| Crystal | Space group | System | Functional | Remark | Result |
|---|---|---|---|---|---|
| IrAl | Pm-3m | He trapped at a vacancy of Ir, He next to 8 Al and 6 Ir | r2SCAN | the real crystal is probably full of vacancies, unlike this ideal one | Bader charge on He -0.14 e; QTAIM atomic basin volume of He 5.1 Å³ |
| Ta | Im3̄m | helium interstitial defect, He at its preferred site, with 4 Ta in its coordination shell | r2SCAN | - | Bader charge on He -0.22 e; QTAIM atomic basin volume of He 3.9 Å³ |
| TiSi₂ | Cmcm | helium interstitial defect, He at its preferred site, with 5 Si in its coordination shell | r2SCAN | - | Bader charge on He -0.20 e; QTAIM atomic basin volume of He 3.8 Å³ |
| amorphous-phase Na₂Si₂O₅ | - | one He atom, at one cell's bottleneck, in a ring of 2 Na, 4 Si and 6 O atoms, centred 1.56 Å from the nearest atom of the undisturbed glass, closest contact He to Na 2.22 Å, at the transition state | r2SCAN+rVV10 | a learned potential made the glass; bonds of the glass change | Bader charge on He -0.03 e; max. atomic displ. (host atoms) 0.74 Å; ΔE_strain of the amorphous host 0.31 eV |
| TiC | Fm-3m | He trapped at a vacancy of Ti, He next to 5 Ti and 14 C, host C displaced off the lattice sites | r2SCAN | - | Bader charge on He -0.10 e; QTAIM atomic basin volume of He 5.8 Å³ |